{"formula": "monoclinic ZrO2", "sg": "P21/c", "case": "F on O's site next to Ti on Zr's site, charge 0, spin 1/2, on the O site with 3 Zr at a mean 2.09 Å, about C1 symmetry, nucleus: Ti with 6 O at 2.03 to 2.27 Å and 1 F at 2.14 Å, part of the defect and with the most spin", "xc": "HSE06", "remark": "transition-metal guests' couplings missed their lab check; much of the isotropic part may be the PAW potential's error; the orbital term is left out, and may be large", "principal ⁴⁷Ti hyperfine value (smallest in size) [MHz]": 21.1, "principal ⁴⁷Ti hyperfine value (middle in size) [MHz]": 34.5, "principal ⁴⁷Ti hyperfine value (largest in size) [MHz]": 80.9, "core-polarization part of the isotropic ⁴⁷Ti hyperfine coupling [MHz]": 61.8}
{"formula": "antiferrodistortive strontium titanium oxide", "case": "point defect Zn_Ti, charge -1, spin 1/2, about C1 symmetry, nucleus: Ti with 6 O at 1.86 to 2.04 Å, 1.96 Å from the atom with the most spin", "xc": "HSE06", "remark": "this charge is never the stable one; some of the distortion may be the host's own", "principal ⁴⁷Ti hyperfine value (smallest in size) [MHz]": 4.07, "principal ⁴⁷Ti hyperfine value (middle in size) [MHz]": 4.31, "principal ⁴⁷Ti hyperfine value (largest in size) [MHz]": 4.83, "core-polarization part of the isotropic ⁴⁷Ti hyperfine coupling [MHz]": -1.83}
{"formula": "anatase TiO2", "sg": "I41/amd", "case": "Cr on Ti's site, charge 0, spin 1, about C2v symmetry, nucleus: Ti with 6 O at 1.94 to 1.98 Å, 3.75 Å from the atom with the most spin, mean of 2 alike", "xc": "HSE06", "remark": "hardly checked against measurements for such a metal", "principal ⁴⁷Ti hyperfine value (smallest in size) [MHz]": 0.60, "principal ⁴⁷Ti hyperfine value (middle in size) [MHz]": 0.75, "principal ⁴⁷Ti hyperfine value (largest in size) [MHz]": 0.88, "core-polarization part of the isotropic ⁴⁷Ti hyperfine coupling [MHz]": 0.06}
{"formula": "2H-aluminum nitride", "case": "S_N–Ti_Al complex, charge 0, spin 1, about C3v symmetry, nucleus: Ti with 4 N at 2.04 to 2.42 Å and 1 S at 2.35 Å, part of the defect and with the most spin", "xc": "HSE06", "remark": "transition-metal guests' couplings missed their lab check; much of the isotropic part may be the PAW potential's error; the orbital term is left out, and may be large", "principal ⁴⁷Ti hyperfine value (smallest in size) [MHz]": 18.1, "principal ⁴⁷Ti hyperfine value (middle in size) [MHz]": 36.5, "principal ⁴⁷Ti hyperfine value (largest in size) [MHz]": 36.5, "core-polarization part of the isotropic ⁴⁷Ti hyperfine coupling [MHz]": 41.1}
{"formula": "hafnon (hafnium orthosilicate)", "case": "point defect Ti_Hf, charge +1, spin 1/2, about C1 symmetry, nucleus: Ti with 7 O at 1.93 to 2.23 Å, part of the defect, 2.82 Å from the atom with the most spin", "xc": "HSE06", "remark": "transition-metal guests' couplings missed their lab check", "principal ⁴⁷Ti hyperfine value (smallest in size) [MHz]": 0.90, "principal ⁴⁷Ti hyperfine value (middle in size) [MHz]": 1.26, "principal ⁴⁷Ti hyperfine value (largest in size) [MHz]": 1.37, "core-polarization part of the isotropic ⁴⁷Ti hyperfine coupling [MHz]": -0.38}
{"formula": "HfZrO4", "sg": "Pc", "case": "C on O's site next to Ti on Hf's site, polar orthorhombic phase, Hf and Zr in alternate (001) planes, charge +1, spin 1/2, on the O site with 2 Hf and 1 Zr at a mean 2.11 Å, about C1 symmetry, nucleus: Ti with 6 O at 1.96 to 2.33 Å and 1 C at 2.02 Å, part of the defect, 2.02 Å from the atom with the most spin", "xc": "HSE06", "remark": "transition-metal guests' couplings missed their lab check; this charge is never the stable one; much of the isotropic part may be the PAW potential's error; the orbital term is left out, and may be large", "principal ⁴⁷Ti hyperfine value (smallest in size) [MHz]": 0.11, "principal ⁴⁷Ti hyperfine value (middle in size) [MHz]": -0.30, "principal ⁴⁷Ti hyperfine value (largest in size) [MHz]": 1.26, "core-polarization part of the isotropic ⁴⁷Ti hyperfine coupling [MHz]": -3.13}
{"formula": "4H-silicon carbide", "case": "Cl_C–Ti_Si complex, 4H polytype, charge +2, spin 1/2, on the quasi-cubic site of C and the quasi-cubic site of Si, about Cs symmetry, nucleus: Ti with 4 C at 1.96 to 2.34 Å, 1 Cl at 2.42 Å and 1 Si at 2.62 Å, part of the defect and with the most spin", "xc": "HSE06", "remark": "transition-metal guests' couplings missed their lab check; much of the isotropic part may be the PAW potential's error; the orbital term is left out, and may be large", "principal ⁴⁷Ti hyperfine value (smallest in size) [MHz]": 23.3, "principal ⁴⁷Ti hyperfine value (middle in size) [MHz]": 23.7, "principal ⁴⁷Ti hyperfine value (largest in size) [MHz]": 60.2, "core-polarization part of the isotropic ⁴⁷Ti hyperfine coupling [MHz]": 43.9}